Simulation summary

crystal; space group; system; method; E − E(P31c) [meV per atom]
β-trisilicon tetranitride; #176; started as P63/m; PBEsol; -0.32